Relaxed structures from a DFT study of Nb on W's site beside C on S's site in free-standing monolayer 2H-WS2

They can include metastable forms and reference structures, such as a clean host or a free molecule. Learned potentials proposed many of the starting structures, and made any amorphous part.

A slab (CNbS71W35, charge -2, net moment 1 μB), relaxed in r2SCAN+rVV10:
108
Lattice="19.0199 0 0 -9.5099 16.4717 0 0 0 19" pbc="T T F"
S 0 1.88 7.826
S 3.182 1.824 7.999
S 6.346 1.828 8.035
S 9.51 1.829 8.048
S 12.674 1.827 8.035
S 15.838 1.824 7.998
S -1.593 4.612 7.987
S 1.593 4.612 7.987
S 4.758 4.579 8.031
S 7.926 4.575 8.049
S 11.094 4.574 8.048
S 14.262 4.579 8.031
S -3.172 7.334 8.032
S 0 7.347 8.017
S 3.172 7.334 8.032
S 6.34 7.322 8.048
S 12.68 7.322 8.048
S -4.751 10.065 8.046
S -1.584 10.075 8.04
S 1.584 10.075 8.04
S 4.751 10.065 8.046
S 7.923 10.063 8.049
S 11.097 10.063 8.049
S -6.326 12.797 8.035
S -3.162 12.808 8.042
S 0 12.812 8.044
S 3.162 12.808 8.042
S 6.327 12.797 8.035
S 9.51 12.806 8.036
S -7.876 15.519 7.977
S -4.732 15.546 8.022
S 4.732 15.545 8.022
S 7.876 15.519 7.977
S -1.578 15.553 8.042
S 1.578 15.553 8.042
S 9.51 7.32 8.053
Nb 0 0.052 9.517
W -1.53 2.744 9.514
W 1.529 2.744 9.515
W 4.745 2.741 9.58
W 7.921 2.742 9.607
W 11.099 2.742 9.607
W 14.274 2.741 9.579
W -3.164 5.497 9.579
W 0 5.505 9.556
W 3.164 5.497 9.58
W 6.335 5.488 9.604
W 9.51 5.488 9.612
W 12.685 5.488 9.604
W -4.749 8.236 9.606
W -1.583 8.241 9.595
W 1.583 8.241 9.595
W 4.749 8.236 9.607
W 7.923 8.235 9.612
W 11.097 8.236 9.612
W -6.333 10.98 9.607
W -3.166 10.982 9.607
W 0 10.983 9.606
W 3.166 10.982 9.607
W 6.333 10.98 9.608
W 9.51 10.984 9.605
W -7.913 13.722 9.583
W -4.747 13.725 9.598
W -1.582 13.725 9.607
W 1.582 13.725 9.607
W 4.747 13.724 9.598
W 7.913 13.722 9.583
W -6.329 16.462 9.564
W -3.166 16.468 9.598
W 0 16.469 9.608
W 3.166 16.468 9.597
W 6.329 16.462 9.564
C 0 1.884 10.546
S 3.105 1.832 11.108
S 15.914 1.832 11.108
S -1.558 4.545 11.116
S 1.558 4.545 11.117
S 4.734 4.566 11.148
S 14.285 4.566 11.148
S 0 7.31 11.147
S 9.51 12.829 11.148
S -7.916 15.575 11.14
S 7.916 15.575 11.14
S 6.32 1.829 11.159
S 9.51 1.829 11.169
S 12.7 1.829 11.158
S 7.918 4.572 11.17
S 11.102 4.572 11.17
S -3.158 7.312 11.159
S 3.158 7.312 11.159
S 6.333 7.317 11.17
S 9.51 7.32 11.174
S 12.687 7.317 11.17
S -4.75 10.065 11.17
S -1.582 10.063 11.167
S 1.582 10.063 11.167
S 4.75 10.065 11.171
S 7.924 10.071 11.17
S 11.096 10.071 11.17
S -6.338 12.817 11.161
S -3.17 12.813 11.168
S 0 12.811 11.171
S 3.17 12.813 11.168
S 6.338 12.818 11.161
S -4.761 15.563 11.151
S -1.587 15.557 11.168
S 1.588 15.557 11.168
S 4.761 15.563 11.151

A slab (CNbS71W35, charge +1), relaxed in HSE06:
108
Lattice="18.9535 0 0 -9.4768 16.4142 0 0 0 19" pbc="T T F"
S 3.256 1.8 7.89
S 15.697 1.802 7.89
S -0.001 1.853 7.933
S -1.608 4.595 7.929
S 1.608 4.597 7.925
S -7.849 15.458 7.937
S 7.849 15.457 7.935
S 6.359 1.823 7.958
S 9.477 1.823 7.969
S 12.594 1.823 7.958
S 4.77 4.575 7.961
S 7.909 4.571 7.974
S 11.044 4.571 7.975
S 14.184 4.575 7.962
S -3.174 7.308 7.975
S 0 7.309 7.968
S 3.173 7.308 7.974
S 6.328 7.311 7.982
S 9.477 7.309 7.986
S 12.626 7.311 7.983
S -4.737 10.029 7.986
S -1.58 10.024 7.983
S 1.579 10.024 7.982
S 4.737 10.029 7.984
S 7.9 10.038 7.992
S 11.054 10.038 7.992
S -6.303 12.746 7.984
S 6.303 12.746 7.983
S -3.149 12.751 7.979
S -0.001 12.752 7.978
S 3.148 12.751 7.978
S 9.477 12.77 7.992
S -4.699 15.48 7.962
S -1.565 15.489 7.968
S 1.564 15.489 7.967
S 4.698 15.48 7.96
W 17.236 2.75 9.443
W 1.718 2.755 9.44
W 3.206 0.018 9.497
W 15.747 0.019 9.495
W 4.778 2.741 9.505
W 7.91 2.741 9.53
W 11.043 2.741 9.53
W 14.175 2.741 9.506
W 0.001 5.483 9.51
W 3.177 5.478 9.519
W 6.331 5.481 9.533
W 9.477 5.482 9.54
W 12.623 5.481 9.534
W 15.776 5.478 9.521
W -4.742 8.21 9.545
W -1.583 8.197 9.537
W 1.583 8.197 9.536
W 4.742 8.211 9.543
W 7.901 8.215 9.548
W 11.053 8.215 9.549
W -6.31 10.936 9.55
W -3.155 10.934 9.545
W 0 10.933 9.542
W 3.155 10.934 9.543
W 6.31 10.936 9.548
W -7.873 13.673 9.539
W -4.724 13.667 9.535
W -1.573 13.67 9.537
W 1.573 13.67 9.536
W 4.723 13.667 9.534
W 7.873 13.673 9.538
W -3.136 16.41 9.522
W 0 16.411 9.531
W 3.135 16.41 9.521
Nb 9.473 16.353 9.494
W 9.477 10.952 9.551
C 0.004 2.049 10.069
S 3.186 1.824 11.066
S 6.334 1.823 11.081
S 9.476 1.823 11.092
S 12.618 1.822 11.081
S 15.766 1.822 11.067
S -1.581 4.532 11.053
S 1.583 4.533 11.053
S 4.755 4.557 11.079
S 7.902 4.563 11.095
S 11.051 4.562 11.096
S 14.198 4.557 11.081
S -3.163 7.284 11.097
S 0 7.278 11.089
S 3.164 7.284 11.096
S 6.321 7.298 11.102
S 9.477 7.3 11.107
S 12.632 7.297 11.103
S -4.732 10.026 11.109
S -1.577 10.017 11.101
S 1.577 10.017 11.101
S 4.732 10.026 11.108
S 7.896 10.037 11.109
S 11.057 10.037 11.11
S -6.3 12.761 11.101
S -3.149 12.762 11.099
S 0 12.759 11.099
S 3.149 12.762 11.098
S 6.299 12.761 11.099
S 9.476 12.785 11.096
S -7.851 15.523 11.068
S -4.718 15.508 11.075
S -1.573 15.498 11.092
S 1.572 15.498 11.091
S 4.718 15.508 11.074
S 7.848 15.521 11.069

A slab (CNbS71W35, net moment 1 μB), relaxed in HSE06:
108
Lattice="18.9535 0 0 -9.4768 16.4142 0 0 0 19" pbc="T T F"
S 0 1.869 7.867
S 3.209 1.805 7.952
S 6.34 1.823 7.997
S 9.477 1.826 8.006
S 12.614 1.823 7.997
S 15.744 1.806 7.951
S -1.594 4.604 7.964
S 1.594 4.605 7.963
S 4.749 4.567 7.997
S 7.902 4.566 8.01
S 11.052 4.566 8.01
S 14.205 4.567 7.998
S -3.167 7.311 8.003
S 0 7.326 7.988
S 3.167 7.311 8.003
S 6.322 7.301 8.013
S 9.477 7.3 8.016
S 12.632 7.301 8.013
S -4.736 10.029 8.012
S -1.58 10.036 8.007
S 1.58 10.037 8.007
S 4.736 10.029 8.011
S 7.897 10.031 8.016
S 11.056 10.031 8.016
S -6.301 12.746 8.004
S 6.301 12.746 8.004
S -3.149 12.758 8.006
S 0 12.763 8.007
S 3.149 12.758 8.006
S 9.477 12.765 8.008
S -7.837 15.459 7.953
S -4.7 15.484 7.988
S -1.567 15.496 8.002
S 1.567 15.496 8.002
S 4.701 15.484 7.988
S 7.837 15.458 7.952
W 3.197 -0.001 9.527
W 15.757 -0.001 9.526
W 1.611 2.748 9.481
W 4.749 2.733 9.541
W 14.205 2.733 9.541
W 17.342 2.746 9.481
W -3.158 5.481 9.548
W 0 5.501 9.533
W 3.158 5.482 9.548
Nb 9.475 16.396 9.489
W 9.477 -0.001 9.564
W 7.902 2.738 9.565
W 11.052 2.738 9.565
W 6.319 5.474 9.565
W 9.477 5.475 9.572
W 12.635 5.474 9.566
W -4.738 8.21 9.571
W -1.58 8.212 9.561
W 1.58 8.212 9.561
W 4.738 8.21 9.571
W 7.898 8.209 9.575
W 11.056 8.209 9.575
W -6.311 10.937 9.572
W -3.156 10.94 9.57
W 0 10.943 9.568
W 3.156 10.941 9.57
W 6.311 10.937 9.572
W 9.477 10.948 9.571
W -7.877 13.673 9.552
W -4.726 13.671 9.56
W -1.575 13.675 9.566
W 1.575 13.675 9.566
W 4.726 13.671 9.56
W 7.877 13.672 9.551
W -3.143 16.411 9.556
W 3.143 16.411 9.555
C 0.001 1.946 10.31
S 3.144 1.818 11.08
S 6.317 1.823 11.113
S 9.477 1.824 11.124
S 12.636 1.822 11.113
S 15.809 1.818 11.08
S -1.56 4.545 11.079
S 1.561 4.546 11.079
S 4.732 4.553 11.109
S 7.895 4.56 11.126
S 11.058 4.56 11.126
S 14.222 4.553 11.11
S -3.155 7.292 11.121
S 0 7.297 11.115
S 3.155 7.292 11.121
S 6.316 7.294 11.129
S 9.477 7.297 11.133
S 12.638 7.294 11.129
S -4.733 10.029 11.132
S -1.577 10.029 11.127
S 1.577 10.029 11.127
S 4.733 10.029 11.132
S 7.897 10.036 11.131
S 11.056 10.036 11.131
S -6.307 12.766 11.121
S -3.153 12.766 11.126
S 0 12.765 11.127
S 3.154 12.766 11.125
S 6.307 12.766 11.121
S 9.477 12.785 11.112
S -7.864 15.518 11.088
S -4.724 15.504 11.107
S -1.575 15.501 11.123
S 1.576 15.501 11.123
S 4.725 15.504 11.107
S 7.863 15.517 11.089

A slab (CNbS71W35, charge -1), relaxed in HSE06:
108
Lattice="18.9535 0 0 -9.4768 16.4142 0 0 0 19" pbc="T T F"
S 0 1.874 7.842
S 3.187 1.81 7.987
S 6.331 1.822 8.027
S 9.477 1.825 8.039
S 12.623 1.822 8.027
S 15.766 1.81 7.987
S -1.592 4.612 7.97
S 1.591 4.612 7.97
S 4.743 4.562 8.022
S 7.9 4.56 8.04
S 11.054 4.56 8.04
S 14.211 4.562 8.023
S -3.165 7.314 8.021
S 0 7.331 8.002
S 3.165 7.314 8.021
S 6.32 7.296 8.039
S 9.477 7.294 8.044
S 12.633 7.296 8.039
S -4.736 10.029 8.035
S -1.58 10.042 8.028
S 1.579 10.042 8.028
S 4.736 10.029 8.035
S 7.897 10.027 8.04
S 11.057 10.027 8.04
S -6.301 12.747 8.026
S 6.3 12.747 8.026
S -3.149 12.761 8.03
S 0 12.768 8.033
S 3.148 12.761 8.03
S 9.477 12.764 8.028
S -7.833 15.458 7.971
S -4.703 15.486 8.012
S -1.569 15.499 8.032
S 1.569 15.499 8.032
S 4.703 15.486 8.012
S 7.833 15.458 7.971
Nb 0 0.01 9.504
W -1.559 2.755 9.489
W 1.559 2.755 9.489
W 0 5.495 9.536
W 9.477 -0.002 9.595
W 4.732 2.727 9.566
W 7.896 2.735 9.595
W 11.057 2.735 9.595
W 14.222 2.727 9.566
W -3.151 5.484 9.563
W 3.151 5.484 9.563
W 6.314 5.469 9.591
W 9.477 5.47 9.6
W 12.639 5.469 9.592
W -4.736 8.208 9.592
W -1.579 8.216 9.578
W 1.579 8.216 9.578
W 4.736 8.208 9.592
W 7.896 8.206 9.6
W 11.057 8.206 9.6
W -6.311 10.937 9.594
W -3.155 10.942 9.592
W 0 10.945 9.59
W 3.155 10.942 9.592
W 6.311 10.937 9.594
W 9.477 10.945 9.592
W -7.878 13.673 9.57
W -4.726 13.672 9.583
W -1.576 13.677 9.593
W 1.576 13.677 9.593
W 4.726 13.672 9.584
W 7.878 13.673 9.57
W -6.292 16.401 9.551
W -3.148 16.41 9.584
W 3.148 16.41 9.584
W 6.292 16.401 9.551
C 0 1.86 10.398
S 3.106 1.816 11.086
S 6.303 1.822 11.141
S 12.65 1.822 11.141
S 15.848 1.816 11.086
S -1.551 4.544 11.09
S 1.551 4.544 11.09
S 4.716 4.551 11.13
S 14.237 4.551 11.13
S -3.148 7.291 11.139
S 0 7.291 11.124
S 3.148 7.291 11.139
S -1.577 10.029 11.147
S 1.577 10.029 11.147
S -6.311 12.768 11.142
S 6.311 12.768 11.142
S 9.477 12.786 11.13
S -7.871 15.514 11.114
S -4.732 15.502 11.133
S 4.732 15.502 11.133
S 7.871 15.514 11.114
S 9.477 1.823 11.154
S 7.891 4.558 11.154
S 11.063 4.558 11.154
S 6.312 7.291 11.152
S 9.477 7.295 11.158
S 12.642 7.291 11.152
S -4.733 10.029 11.153
S 4.733 10.029 11.153
S 7.897 10.035 11.153
S 11.056 10.035 11.153
S -3.156 12.766 11.15
S 0 12.765 11.152
S 3.156 12.766 11.15
S -1.579 15.501 11.151
S 1.579 15.501 11.151

A slab (CNbS71W35, charge -2, net moment 1 μB), relaxed in HSE06:
108
Lattice="18.9535 0 0 -9.4768 16.4142 0 0 0 19" pbc="T T F"
S 0 1.871 7.834
S 3.172 1.817 7.998
S 6.324 1.821 8.036
S 9.477 1.823 8.049
S 12.629 1.821 8.036
S 15.781 1.817 7.998
S -1.588 4.595 7.987
S 1.588 4.595 7.987
S 4.743 4.563 8.032
S 7.899 4.558 8.05
S 11.055 4.558 8.05
S 14.211 4.563 8.032
S -3.162 7.308 8.033
S 0 7.321 8.018
S 3.161 7.308 8.033
S 6.318 7.296 8.049
S 12.635 7.296 8.05
S -4.735 10.029 8.048
S -1.579 10.039 8.042
S 1.579 10.039 8.042
S 4.735 10.03 8.048
S -6.305 12.752 8.036
S -3.152 12.762 8.043
S 0 12.767 8.046
S 3.151 12.763 8.043
S 6.305 12.752 8.036
S 9.477 12.759 8.037
S -7.85 15.464 7.977
S -4.716 15.491 8.023
S -1.573 15.498 8.044
S 1.573 15.498 8.044
S 4.716 15.491 8.023
S 7.85 15.464 7.977
S 9.477 7.294 8.055
S 7.895 10.027 8.05
S 11.058 10.027 8.05
Nb 0 0.049 9.511
W -1.527 2.733 9.509
W 1.527 2.733 9.509
W 4.729 2.732 9.576
W 7.894 2.732 9.604
W 11.06 2.732 9.604
W 14.224 2.731 9.576
W -3.153 5.477 9.576
W 0 5.485 9.552
W 3.153 5.477 9.575
W 6.314 5.469 9.601
W 9.477 5.468 9.61
W 12.64 5.469 9.601
W -4.733 8.206 9.604
W -1.578 8.212 9.591
W 1.577 8.212 9.591
W 4.733 8.206 9.603
W 7.895 8.206 9.61
W 11.058 8.206 9.61
W -6.312 10.941 9.604
W -3.155 10.943 9.604
W 0 10.944 9.603
W 3.155 10.943 9.604
W 6.312 10.941 9.604
W 9.477 10.943 9.602
W -7.887 13.673 9.579
W -4.732 13.676 9.594
W -1.577 13.677 9.604
W 1.577 13.677 9.604
W 4.732 13.676 9.594
W 7.887 13.673 9.58
W -6.308 16.405 9.559
W -3.155 16.41 9.594
W 0 16.412 9.605
W 3.155 16.41 9.594
W 6.308 16.405 9.559
C 0 1.872 10.54
S 3.095 1.826 11.099
S 6.298 1.822 11.15
S 15.859 1.825 11.099
S -1.553 4.527 11.107
S 1.553 4.527 11.107
S 4.718 4.549 11.14
S 14.235 4.549 11.14
S 0 7.282 11.138
S 9.477 12.784 11.14
S -7.892 15.521 11.13
S -4.746 15.509 11.142
S 4.746 15.509 11.142
S 7.891 15.521 11.13
S 9.477 1.822 11.162
S 12.656 1.822 11.15
S 7.89 4.555 11.162
S 11.063 4.555 11.162
S -3.148 7.285 11.151
S 3.147 7.285 11.151
S 6.311 7.29 11.162
S 9.477 7.294 11.166
S 12.643 7.29 11.162
S -4.734 10.029 11.163
S -1.577 10.027 11.159
S 1.577 10.027 11.159
S 4.734 10.029 11.163
S 7.896 10.035 11.163
S 11.057 10.035 11.163
S -6.317 12.773 11.153
S -3.16 12.768 11.16
S 0 12.766 11.163
S 3.16 12.768 11.16
S 6.317 12.773 11.153
S -1.583 15.503 11.16
S 1.583 15.503 11.16

A slab (CNbS71W35, charge +1), relaxed in r2SCAN+rVV10:
108
Lattice="19.0199 0 0 -9.5099 16.4717 0 0 0 19" pbc="T T F"
S 3.23 1.807 7.93
S 15.789 1.811 7.928
S -0.002 1.869 7.868
S 7.874 15.515 7.948
S 6.366 1.831 7.978
S 9.51 1.832 7.983
S 12.654 1.831 7.979
S -1.597 4.605 7.969
S 1.595 4.61 7.963
S 4.77 4.585 7.981
S 7.932 4.585 7.989
S 11.088 4.585 7.99
S 14.251 4.586 7.983
S -3.179 7.331 7.994
S -0.001 7.347 7.982
S 3.179 7.332 7.992
S 6.345 7.331 7.996
S 9.511 7.33 7.998
S 12.676 7.33 7.998
S -4.751 10.063 7.998
S -1.585 10.064 7.997
S 1.584 10.065 7.995
S 4.752 10.063 7.996
S 7.926 10.068 8.003
S 11.095 10.069 8.004
S -6.325 12.791 7.998
S -3.16 12.799 7.992
S 0 12.803 7.99
S 3.16 12.799 7.99
S 6.325 12.791 7.996
S 9.511 12.811 8.002
S -7.876 15.518 7.954
S -4.717 15.536 7.976
S -1.572 15.547 7.983
S 1.572 15.547 7.982
S 4.719 15.538 7.975
W 3.216 0.009 9.52
W 9.51 0 9.549
W 15.808 0.013 9.518
W 1.652 2.747 9.486
W 4.773 2.748 9.53
W 7.934 2.749 9.549
W 14.246 2.748 9.531
W 17.366 2.737 9.489
W 11.086 2.75 9.549
W -3.175 5.496 9.547
W 0.001 5.527 9.54
W 3.175 5.497 9.544
Nb 9.499 16.447 9.503
W -3.15 16.468 9.543
W 3.15 16.468 9.542
W 6.346 5.495 9.553
W 9.51 5.498 9.558
W 12.674 5.495 9.554
W -4.756 8.24 9.564
W -1.587 8.234 9.559
W 1.587 8.235 9.557
W 4.756 8.24 9.562
W 7.928 8.239 9.564
W 11.093 8.239 9.565
W -6.33 10.973 9.566
W -3.167 10.975 9.562
W 0 10.979 9.56
W 3.167 10.976 9.56
W 6.331 10.973 9.564
W 9.51 10.986 9.566
W -7.905 13.725 9.554
W -4.741 13.716 9.553
W -1.578 13.721 9.554
W 1.579 13.721 9.553
W 4.741 13.716 9.551
W 7.906 13.722 9.552
C 0.007 2.026 10.269
S 3.178 1.825 11.091
S 6.348 1.83 11.104
S 9.51 1.831 11.115
S 12.671 1.829 11.104
S 15.84 1.824 11.093
S -1.573 4.558 11.084
S 1.575 4.562 11.085
S 4.761 4.571 11.106
S 7.927 4.577 11.118
S 11.092 4.577 11.119
S 14.259 4.57 11.109
S -3.172 7.315 11.123
S 0.001 7.327 11.123
S 3.172 7.316 11.12
S 6.341 7.321 11.124
S 9.51 7.323 11.129
S 12.679 7.32 11.125
S -4.748 10.063 11.132
S -1.582 10.062 11.125
S 1.583 10.062 11.124
S 4.748 10.063 11.13
S 7.924 10.069 11.128
S 11.096 10.069 11.129
S -6.324 12.806 11.119
S -3.16 12.809 11.122
S 0.001 12.809 11.122
S 3.161 12.809 11.12
S 6.323 12.806 11.117
S 9.51 12.826 11.115
S -7.886 15.578 11.083
S -4.734 15.56 11.103
S -1.578 15.554 11.115
S 1.579 15.554 11.115
S 4.737 15.561 11.1
S 7.881 15.574 11.088

A slab (CNbS71W35, charge +1), relaxed in rev-vdW-DF2:
108
Lattice="19.0394 0 0 -9.5197 16.4886 0 0 0 19" pbc="T T F"
S 3.227 1.81 7.926
S 15.811 1.813 7.923
S -0.002 1.872 7.852
S -7.889 15.535 7.943
S 7.886 15.532 7.937
S 6.369 1.833 7.97
S 9.52 1.835 7.974
S 12.67 1.833 7.97
S -1.596 4.609 7.962
S 1.594 4.613 7.958
S 4.772 4.591 7.972
S 7.94 4.589 7.98
S 11.1 4.59 7.98
S 14.268 4.592 7.974
S -3.181 7.339 7.986
S 3.181 7.34 7.984
S 6.35 7.338 7.987
S 9.52 7.338 7.988
S 12.69 7.338 7.989
S -0.001 7.354 7.973
S -4.757 10.074 7.988
S -1.586 10.075 7.987
S 1.585 10.076 7.986
S 4.757 10.074 7.986
S 7.934 10.078 7.993
S 11.106 10.079 7.994
S -6.333 12.805 7.987
S -3.165 12.813 7.982
S 0 12.817 7.98
S 3.164 12.812 7.981
S 6.332 12.805 7.986
S 9.52 12.823 7.992
S -4.726 15.553 7.966
S -1.575 15.563 7.973
S 1.574 15.564 7.972
S 4.727 15.554 7.966
W 3.213 0.008 9.524
W 15.83 0.012 9.522
W 1.64 2.745 9.496
W 17.397 2.737 9.498
W 4.774 2.752 9.534
W 14.265 2.752 9.535
W 0.001 5.53 9.545
W 3.176 5.502 9.549
W -3.156 16.484 9.546
W 3.155 16.484 9.545
Nb 9.51 16.469 9.504
W 9.52 0.001 9.552
W 7.941 2.752 9.552
W 11.098 2.753 9.552
W -3.176 5.501 9.552
W 6.351 5.501 9.556
W 9.52 5.505 9.561
W 12.688 5.5 9.557
W -4.761 8.249 9.567
W -1.589 8.243 9.562
W 1.589 8.244 9.561
W 4.761 8.249 9.565
W 7.935 8.247 9.567
W 11.104 8.247 9.568
W -6.337 10.985 9.569
W -3.17 10.987 9.565
W 0 10.991 9.563
W 3.17 10.987 9.564
W 6.338 10.985 9.567
W 9.519 10.996 9.568
W -7.915 13.74 9.556
W -4.748 13.731 9.556
W -1.581 13.736 9.557
W 1.581 13.736 9.556
W 4.747 13.731 9.554
W 7.915 13.738 9.554
C 0.006 2.012 10.318
S 3.18 1.825 11.108
S 6.352 1.832 11.119
S 9.52 1.833 11.131
S 12.686 1.831 11.119
S 15.858 1.824 11.11
S -1.574 4.563 11.103
S 1.575 4.567 11.103
S 4.765 4.576 11.123
S 7.935 4.581 11.133
S 11.104 4.581 11.134
S 14.275 4.576 11.125
S -3.175 7.324 11.139
S 0.001 7.336 11.14
S 3.175 7.324 11.137
S 6.347 7.328 11.14
S 9.52 7.331 11.145
S 12.692 7.328 11.141
S -4.753 10.074 11.148
S -1.584 10.074 11.141
S 1.584 10.074 11.14
S 4.754 10.074 11.146
S 7.932 10.079 11.144
S 11.107 10.08 11.144
S -6.332 12.82 11.135
S -3.165 12.823 11.137
S 0.001 12.824 11.138
S 3.165 12.823 11.136
S 6.33 12.82 11.133
S 9.519 12.839 11.13
S -7.899 15.593 11.1
S -4.743 15.577 11.119
S -1.58 15.571 11.131
S 1.581 15.571 11.13
S 4.745 15.577 11.116
S 7.894 15.59 11.104

A slab (CNbS161W80, charge +1), relaxed in r2SCAN+rVV10:
243
Lattice="28.5298 0 0 -14.2649 24.7075 0 0 0 19" pbc="T T F"
S 3.235 1.809 7.924
S 25.294 1.811 7.923
S -0.001 1.869 7.857
S 12.625 23.748 7.947
S 6.377 1.83 7.977
S 9.529 1.831 7.993
S 12.686 1.832 8.001
S 15.844 1.832 8.001
S 19.001 1.832 7.994
S 22.152 1.831 7.978
S -1.6 4.612 7.96
S 1.598 4.615 7.956
S 4.775 4.587 7.978
S 7.941 4.584 7.991
S 11.103 4.581 8.002
S 14.265 4.581 8.005
S 17.427 4.581 8.002
S 20.589 4.585 7.992
S 23.755 4.587 7.98
S -3.183 7.34 7.993
S 3.183 7.341 7.991
S 6.35 7.333 7.997
S 9.518 7.329 8.004
S 12.683 7.327 8.009
S 15.847 7.327 8.009
S 19.012 7.329 8.005
S 22.18 7.333 7.999
S -0.001 7.355 7.982
S -4.761 10.076 8.006
S -1.588 10.077 8.003
S 1.588 10.077 8.003
S 4.761 10.076 8.004
S 7.931 10.073 8.009
S 11.098 10.072 8.013
S 14.265 10.072 8.014
S 17.432 10.072 8.014
S 20.599 10.073 8.011
S -6.342 12.813 8.014
S -3.172 12.813 8.011
S 0 12.814 8.009
S 3.172 12.813 8.011
S 6.342 12.813 8.012
S 9.512 12.813 8.014
S 12.681 12.814 8.017
S 15.849 12.814 8.017
S 19.018 12.813 8.015
S -7.923 15.551 8.014
S -4.753 15.553 8.013
S -1.584 15.553 8.012
S 1.584 15.553 8.012
S 4.753 15.553 8.012
S 7.922 15.551 8.013
S 11.095 15.554 8.016
S 14.265 15.556 8.016
S 17.435 15.554 8.016
S -9.499 18.288 8.009
S -6.332 18.292 8.009
S -3.166 18.295 8.009
S 0 18.296 8.009
S 3.165 18.295 8.009
S 6.331 18.292 8.008
S 9.499 18.288 8.008
S 12.678 18.296 8.013
S 15.852 18.297 8.013
S -11.074 21.021 7.999
S -7.905 21.031 7.998
S -4.742 21.038 8.002
S -1.581 21.041 8.005
S 1.58 21.041 8.005
S 4.742 21.038 8.001
S 7.905 21.031 7.996
S 11.074 21.021 7.998
S 14.265 21.042 8.004
S -12.626 23.75 7.95
S -9.464 23.769 7.976
S -6.313 23.783 7.988
S -3.159 23.788 7.999
S 0 23.79 8.002
S 3.158 23.789 7.999
S 6.313 23.783 7.987
S 9.465 23.771 7.975
W 3.219 0.009 9.514
W 25.313 0.012 9.513
W 1.652 2.749 9.475
W 4.779 2.747 9.525
W 23.75 2.747 9.526
W 26.876 2.743 9.478
W -3.177 5.501 9.541
W 0 5.527 9.532
W 3.177 5.501 9.538
W -7.897 24.705 9.542
W 7.897 24.705 9.542
Nb 14.259 24.685 9.497
W 9.522 0 9.558
W 12.684 0 9.565
W 15.846 0 9.565
W 19.008 0 9.558
W 7.942 2.749 9.551
W 11.102 2.748 9.563
W 14.265 2.749 9.567
W 17.427 2.748 9.563
W 20.587 2.75 9.551
W 6.35 5.495 9.551
W 9.517 5.496 9.563
W 12.682 5.495 9.569
W 15.847 5.495 9.569
W 19.013 5.496 9.564
W 22.18 5.495 9.553
W -4.762 8.244 9.564
W -1.59 8.241 9.557
W 1.59 8.241 9.556
W 4.762 8.244 9.562
W 7.931 8.239 9.567
W 11.098 8.24 9.572
W 14.265 8.24 9.575
W 17.432 8.24 9.573
W 20.599 8.239 9.569
W -6.343 10.983 9.574
W -3.173 10.982 9.571
W 0 10.984 9.569
W 3.173 10.982 9.57
W 6.343 10.983 9.573
W 9.513 10.984 9.576
W 12.681 10.984 9.578
W 15.849 10.984 9.579
W 19.017 10.984 9.577
W -7.925 13.724 9.579
W -4.755 13.725 9.577
W -1.585 13.724 9.575
W 1.585 13.724 9.574
W 4.755 13.725 9.576
W 7.925 13.724 9.577
W 11.095 13.727 9.579
W 14.265 13.728 9.581
W 17.435 13.727 9.58
W -9.506 16.466 9.577
W -6.336 16.467 9.576
W -3.168 16.468 9.575
W 0 16.469 9.575
W 3.168 16.468 9.575
W 6.336 16.467 9.575
W 9.506 16.466 9.576
W 12.68 16.471 9.578
W 15.85 16.471 9.578
W -11.081 19.205 9.57
W -7.915 19.209 9.569
W -4.749 19.212 9.571
W -1.583 19.213 9.572
W 1.583 19.213 9.571
W 4.749 19.212 9.57
W 7.915 19.209 9.568
W 11.082 19.205 9.569
W 14.265 19.221 9.57
W -9.491 21.95 9.553
W 9.49 21.95 9.552
W -12.655 21.957 9.551
W -6.325 21.958 9.56
W -3.163 21.96 9.566
W 0 21.961 9.568
W 3.163 21.96 9.565
W 6.325 21.958 9.559
W 12.656 21.955 9.551
C 0.004 2.022 10.255
S 3.178 1.828 11.081
S 6.352 1.831 11.102
S 9.517 1.832 11.121
S 12.682 1.831 11.128
S 15.847 1.831 11.129
S 19.013 1.831 11.121
S 22.177 1.83 11.102
S 25.35 1.827 11.083
S -1.575 4.56 11.075
S 1.576 4.562 11.075
S 4.762 4.571 11.1
S 7.93 4.577 11.118
S 11.097 4.577 11.128
S 14.265 4.577 11.132
S 17.433 4.577 11.129
S 20.6 4.576 11.119
S 23.768 4.57 11.102
S -3.174 7.317 11.118
S 0 7.328 11.115
S 3.175 7.317 11.117
S 6.343 7.319 11.123
S 9.513 7.321 11.132
S 12.681 7.322 11.136
S 15.849 7.322 11.136
S 19.017 7.321 11.133
S 22.186 7.319 11.125
S -4.757 10.065 11.135
S -1.586 10.063 11.129
S 1.586 10.063 11.128
S 4.758 10.065 11.133
S 7.927 10.065 11.136
S 11.096 10.067 11.139
S 14.265 10.067 11.141
S 17.434 10.067 11.14
S 20.602 10.065 11.137
S -6.34 12.809 11.14
S -3.17 12.808 11.138
S 0 12.808 11.137
S 3.17 12.808 11.137
S 6.34 12.809 11.139
S 9.51 12.811 11.142
S 12.68 12.812 11.143
S 15.849 12.812 11.143
S 19.019 12.811 11.143
S -7.921 15.554 11.141
S -4.752 15.554 11.14
S -1.584 15.553 11.138
S 1.584 15.553 11.138
S 4.752 15.554 11.139
S 7.921 15.554 11.14
S 11.093 15.557 11.141
S 14.265 15.559 11.142
S 17.436 15.557 11.142
S -9.499 18.297 11.137
S -6.333 18.299 11.136
S -3.167 18.3 11.136
S 0 18.3 11.137
S 3.167 18.3 11.135
S 6.333 18.299 11.135
S 9.498 18.297 11.136
S 12.677 18.307 11.133
S 15.853 18.307 11.134
S -11.075 21.042 11.118
S -7.91 21.046 11.124
S -4.748 21.046 11.129
S -1.583 21.046 11.132
S 1.583 21.046 11.132
S 4.748 21.046 11.128
S 7.91 21.046 11.122
S 11.074 21.042 11.117
S 14.264 21.064 11.113
S -12.638 23.814 11.077
S -9.486 23.797 11.097
S -6.328 23.793 11.118
S -3.165 23.793 11.126
S 0 23.793 11.13
S 3.165 23.793 11.126
S 6.328 23.792 11.118
S 9.487 23.798 11.096
S 12.635 23.813 11.079
